{"compound": "slab model of the monoclinic ZrO2 (001) surface (P21/c, free-standing, 6 cation layers)", "system": "with 3 adsorbed H2O per face in a 27 Å² surface unit cell", "method": "r2SCAN+rVV10", "remark": "not checked against measurements; some molecules are loosely bound and turn easily; sensitive to the arrangement of H", "magnitude of the vacuum potential step across the slab [eV]": 0.96, "ionization potential change ΔI compared with the bare slab (bulk valence band top to vacuum level, both faces averaged) [eV]": -1.01}
{"compound": "freestanding (112)-oriented tetragonal Hf0.5Zr0.5O2 (P42/nmc) thin film with a thickness of 8 cation layers", "system": "Miller indices referred to a 3.6 × 3.6 × 5.2 Å cell, alternating Hf and Zr planes, 1 H2O adsorbed per 37 Å² cell on each surface", "method": "r2SCAN+rVV10", "remark": "not checked against measurements; it may have no barrier to the lower form; sensitive to the arrangement of H; only metastable", "magnitude of the vacuum potential step across the slab [eV]": 0.22}
{"compound": "slab model of the monoclinic HfO2 (-111) surface (P21/c, free-standing, 2 cation layers)", "system": "with 4 adsorbed H2O per face in a 44 Å² surface unit cell", "method": "LDA on r2SCAN+rVV10 geometries", "remark": "not checked against measurements; some molecules are loosely bound and turn easily; sensitive to the arrangement of H", "magnitude of the vacuum potential step across the slab [eV]": 0.00}